DFT results

amorphous SiO2 with 4.1 OH per nm², reaction [C5H13O2Si]* + Ru(chd)(CO)3 → [C5H13O2Si]Ru(chd)(CO)2* + CO (Ru(chd)(CO)3 = tricarbonyl(1,3-cyclohexadiene)ruthenium) at a full inhibitor layer of trimethoxy(propyl)silane (bound by Si(nPr)(OMe)3 + H* → SiC5H13O2* + CH4O; 2.8 per nm²), 1.45 nm² cell by r²SCAN+rVV10 (remark: an unconfirmed saddle; one patch of a glass that a learned potential made; the slab has a lower form) → d(Ru–O) of the reacting pair at the TS 2.92 Å, d(Ru–C) of the reacting pair at the TS 3.03 Å
Cu2O(100) model of the Cu native oxide, with 5.6 bridging OH sites per nm², reaction Ru(tmm)(CO)3 → Ru(tmm)(CO)2* + CO (Ru(tmm)(CO)3 = tricarbonyl(trimethylenemethane)ruthenium) at a full inhibitor layer of bis(dimethylamino)dimethylsilane (bound by SiMe2(NMe2)2 + H* → SiC4H12N* + C2H7N; 1.4 per nm²), less one molecule per cell,, 1.43 nm² periodic slab model by r²SCAN+rVV10 (remark: an unconfirmed saddle) → d(Ru–O) of the reacting pair at the TS 2.85 Å, d(Ru–C) of the reacting pair at the TS 3.16 Å
bare Cu(111), reaction [CH3O3S]* + Ru(tmm)(CO)3 → [CH3O3S]Ru(tmm)(CO)2* + CO (Ru(tmm)(CO)3 = tricarbonyl(trimethylenemethane)ruthenium) at a full inhibitor layer of methanesulfonic acid (bound by MeSO3H → CH3SO3* + ½ H2; 5.4 per nm²), less one molecule per cell,, 1.48 nm² cell by r²SCAN+rVV10 (remark: the reference layer relaxed to a lower form) → d(Ru–O) of the reacting pair at the TS 2.72 Å, d(Ru–C) of the reacting pair at the TS 2.81 Å
bare Ru(0001), reaction RuO4 → RuO3* + O* at a full inhibitor layer of (dimethylamino)trimethylsilane (bound by SiMe3(NMe2) → SiC5H14N* + ½ H2; 1.9 per nm²), less one molecule per cell,, 1.57 nm² cell by r²SCAN+rVV10 (remark: an unconfirmed saddle) → shorter reacting Ru–O bond distance at the saddle point 2.04 Å, max of the two reacting Ru-O distances at the TS 2.33 Å
wurtzite-structure (B4) CoO(0001) with 5.7 bridging OH per nm², standing in for the native oxide of cobalt, reaction Ru(tmm)(CO)3 → Ru(tmm)(CO)2* + CO (Ru(tmm)(CO)3 = tricarbonyl(trimethylenemethane)ruthenium) at a full inhibitor layer of acetic acid (bound by AcOH + OH* → C2H3O2* + H2O; 5.7 per nm²), less one molecule per cell,, 1.40 nm² periodic slab model by r²SCAN+rVV10 → d(Ru–O) of the reacting pair at the TS 2.82 Å, d(Ru–C) of the reacting pair at the TS 2.80 Å
non-crystalline HfO2 with 6.7 surface OH groups per square nanometer, reaction Ru(tmm)(CO)3 → Ru(tmm)(CO)2* + CO (Ru(tmm)(CO)3 = tricarbonyl(trimethylenemethane)ruthenium) at a full inhibitor layer of trimethoxy(propyl)silane (bound by Si(nPr)(OMe)3 + H* → SiC5H13O2* + CH4O; 2.5 per nm²), less one molecule per cell,, 1.19 nm² periodic slab model by r²SCAN+rVV10 (remark: one patch of a glass that a learned potential made) → d(Ru–O) of the reacting pair at the TS 2.60 Å, d(Ru–C) of the reacting pair at the TS 3.45 Å